Simulation summary

formula  symmetry  system  functional  remark  result  experiment
(100)-oriented Cd2PbAs4 surface  Pnma  -  r²SCAN  -  specific surface energy 0.34 J/m^2  -
InSiTe3  P-31m  -  G0W0 with spin-orbit coupling  -  computed Eg 0.95 eV  -
Mg8PdPt2  Immm  -  r²SCAN  -  calculated density 5.76 g/cm3; energy relative to competing phases 34 meV per atom; crystal binding energy relative to isolated atoms 3.21 eV atom⁻¹; DOS at EF 0.30 per eV per atom  -
LiNi2Sn  Fm-3m  (311) surface, no spin  r²SCAN  -  specific surface energy 1.43 J/m^2  -
ZrPdCu  I4mm  -  r²SCAN  -  elongation ratio of the Wulff shape 1.16; particle flatness (Wulff model) 1; fraction of the Wulff shape covered by the predominant {hkl} family 36 %; ⟨γ⟩_Wulff 1.792 J/m^2; E_f of a 5 nm nanoparticle -0.271 eV atom⁻¹; sphericity Ψ of the equilibrium particle shape 0.93  -
Ti5In2  C2/m  (401) surface  r²SCAN  -  vacuum work function 4.18 eV  -
gehlenite (C2AS)  -  -  r²SCAN  -  magnetic moment 0.00 μB/atom  -
SmBiOS2  P4/nmm  -  r2SCAN+rVV10  -  shear modulus μ 30 GPa; E 80 GPa  -
titanium disulfide  R-3m  native Ti interstitial  a hydrogen-like model (on r2SCAN+rVV10's band mass)  a hydrogen-like estimate  donor ionisation energy EC − ED calculated with HSE06 0.00 eV; HSE06 energy separation between the deepest defect level and the nearest band edge 0.06 eV  -
(114)-oriented Pd7In surface  I4/mmm  -  RPBE  -  adsorption energy of atomic hydrogen at the GGA-RPBE level -0.44 eV  -
strontium tungstate  P4/nbm  -  r2SCAN+rVV10  -  magnetic moment 0.00 μB/atom  -
Th5PSe4  I4/mmm  -  r2SCAN+rVV10  -  formation enthalpy -1.75 eV atom⁻¹  -
strontium hexafluorosilicate  R-3  -  r²SCAN  -  computed Eg 8.49 eV  -
(111)-oriented cubic Laves phase LaIr2 surface  -  -  r²SCAN  -  r²SCAN adsorption energy of H2O -0.89 eV; r²SCAN adsorption energy of NH3 -0.81 eV; r2SCAN adsorption energy difference (H2O minus NH3) -0.085 eV  -
Cu7TiV8O32  P1  -  r2SCAN+U+rVV10  -  incompressibility 99 GPa  -
monoclinic Ga2S3  Cc  -  HSE06  -  computed minimum direct band gap 3.12 eV; computed SOC-corrected band gap 3.11 eV  band gap 3.2 eV, band gap 2.8 eV